DFT results

We ran DFT-r2SCAN on BeZnCd2Te4 (space group No. 82) and found that its shear modulus μ is 21 GPa and its Young modulus is 56 GPa. We ran DFT-r2SCAN on TaWAl3Si (space group C2221) and found that its E_f is -0.2 eV per atom. We ran DFT-r2SCAN on the (41-50) surface of Zn4Cd12OTe15 (space group No. 160) and found that its surface energy per unit area is 0.4 J m-2. We ran DFT-r2SCAN on Cu16Se3S5 (space group Pm) and found that its total magnetic moment per atom is 0.0 μ_B/atom. We ran BEEF-vdW, on RPBE's structures on the (001) surface of GaPt2Ge (space group No. 11) (slab: large) and found that its E_ads(O) from BEEF-vdW is 0.93 eV, its E_ads of CO (BEEF-vdW) is -0.53 eV and its BEEF-vdW adsorption energy difference E_ads(O) − E_ads(CO) is 1.47 eV. We ran DFT-HSE06 on ordered Ga0.5Al0.5N (space group No. 160) and found that its total magnetic moment per atom is 0.0 μ_B/atom. When Ta4NiMg3Bi2La2Sr4O24 (space group No. 2) is calculated with DFT-r2SCAN (remark: the magnetic order is undecided), the energy of the lowest non-ferromagnetic order relative to the ferromagnetic state is 0.0 meV per magnetic atom. We ran DFT-PBEsol on RuCrP (space group No. 189) and found that its ρ is 8.05 g cm⁻³, its E_compound − E_competing phases is 43 meV/atom and its electronic DOS g(E_F) is 0.48 per eV per atom. We ran DFT-r2SCAN on Ba4Ge3O10 (space group C2/c) and found that its total magnetic moment per atom is 0.0 μ_B/atom. We ran DFT-r2SCAN on Zr13Hf7In14N30 (space group No. 6) and found that its E_f is -1.3 eV per atom. When BiPdI (space group P3m1) is calculated with a learned potential, on a structure that the potential relaxed and DFT didn't, the volume of the MLFF-optimized structure without DFT optimization is 26.92 Å3/atom, the MLIP formation energy (MLIP-relaxed structure, no DFT relaxation) is -0.269 eV per atom and the ML-potential decomposition energy (negative if stable, structure relaxed by the potential and not by DFT) is 76 meV/atom. We ran DFT-PBEsol on CdTe2 (space group No. 58) and found that its cell volume per atom is 31 Å3/atom.